Computed values

When Cd3S2Se (space group No. 15) is calculated with GGA-PBEsol, the mean distance between the cadmium site and the 6 closest atoms is 2.743 Å.
We ran r²SCAN on Zr3Cd2O8 (space group No. 12) and found that its mean distance between the cadmium site and the 6 closest atoms is 2.448 Å.
When ordered Sn2CdS1.5Te1.5 (space group No. 10) is calculated with r²SCAN, the mean distance between the cadmium site and the 6 closest atoms is 2.997 Å.
When Cd4AtI7 (space group Cm) is calculated with r2SCAN+rVV10, the mean distance between the cadmium site and the 6 closest atoms is 3.006 Å.
When Sn3Pb2CdTe5Se (space group No. 8) is calculated with r²SCAN, the mean distance between the cadmium site and the 6 closest atoms is 3.153 Å.
We ran r2SCAN+rVV10 on Cd3Sn3Se2Te4 (space group No. 8) and found that its mean distance between the cadmium site and the 6 closest atoms is 2.994 Å.
We ran rev-vdW-DF2 on V2CdS6 (space group No. 12) and found that its mean distance between the cadmium site and the 6 closest atoms is 2.707 Å.
We ran r²SCAN on CdSrBa2Te4 (space group No. 10) and found that its mean distance between the cadmium site and the 6 closest atoms is 3.212 Å.
When Cd2SrF6 (space group No. 12) is calculated with r²SCAN, the mean distance between the cadmium site and the 6 closest atoms is 2.244 Å.
When Cd6STe5 (space group No. 12) is calculated with GGA-PBEsol, the mean distance between the cadmium site and the 6 closest atoms is 2.950 Å.
We ran GGA-PBEsol on Cd3Sn3STe5 (space group No. 8) and found that its mean distance between the cadmium site and the 6 closest atoms is 3.016 Å.